Calculated properties

Calculations on BaCaTi2O6 [I-42m] (on the lattice of SrCaTi2O6) with PBEsol (remark: doubtful) yield a hole effective mass m_h* harmonically averaged over directions of 1.125 m0.
With PBE, we obtain for a 2D sheet of MoSeTe (+0.75% uniaxial strain in its plane, at right angles to a shortest lattice vector) a hole effective mass m_h* harmonically averaged over directions of 0.804 m0, an energy difference ΔE with respect to the unstrained lattice of 0.480 meV atom⁻¹ and a uniaxial membrane stress (negative in compression) of 0.667 N/m.
With PBEsol, we obtain for KAgCl2 [P4/mmm] a hole effective mass m_h* harmonically averaged over directions of 0.781 m0, a G_H of 11.52 GPa, a VRH Young's modulus of 30.96 GPa, an elastic modulus C11 of 46.90 GPa and an elastic modulus C12 of 35.23 GPa.
With mBJ, we obtain for Sn3GeO8 [Pmmm] (+2.25% shear strain between [001] and [010]) a hole effective mass m_h* harmonically averaged over directions of 2.225 m0.
With PBEsol, we obtain for a 2D sheet of Hf2ZrSe6 (+3% biaxial strain in its plane) a hole effective mass m_h* harmonically averaged over directions of 0.178 m0, an energy difference ΔE with respect to the unstrained lattice of 17.55 meV atom⁻¹ and an avg. in-plane σ_2D (tension > 0) of 2.240 N/m.
With LDA, we obtain for cubic KSF [Fm-3m] (remark: doubtful) a hole effective mass m_h* harmonically averaged over directions of 3.891 m0.
Calculations on Mg6ZnS7 [R-3m] (+1% uniaxial strain along [0001]) with PBEsol yield a hole effective mass m_h* harmonically averaged over directions of 0.972 m0, an energy difference ΔE with respect to the unstrained lattice of 0.683 meV atom⁻¹ and a uniaxial tensile stress (negative in compression) of 1.343 GPa.
Calculations on Sc4Al3N7 [R-3m] (-1.5% biaxial strain in the (0001) plane) with r2SCAN yield a hole effective mass m_h* harmonically averaged over directions of 0.463 m0, an energy difference ΔE with respect to the unstrained lattice of 8.661 meV atom⁻¹ and a ⟨σ_∥⟩ (tension positive) of -9.085 GPa.
With PBEsol, we obtain for Ge3Si7 [R3m] (-0.8% biaxial strain in the (010) plane) (remark: doubtful: the gap is so narrow that the bands may be inverted) a hole effective mass m_h* harmonically averaged over directions of 0.159 m0.
Calculations on BaSnTi2O6 [Pmm2] with PBE yield a hole effective mass m_h* harmonically averaged over directions of 1.398 m0.
With r2SCAN, we obtain for lead(II) zirconate [Amm2] (+1.6% biaxial strain in the (010) plane) a hole effective mass m_h* harmonically averaged over directions of 0.652 m0, an energy difference ΔE with respect to the unstrained lattice of 4.790 meV atom⁻¹ and a ⟨σ_∥⟩ (tension positive) of 3.439 GPa.
With PBEsol, we obtain for HgZn3S4 [P3m1] (+0.75% biaxial strain in the (0001) plane) a hole effective mass m_h* harmonically averaged over directions of 0.356 m0.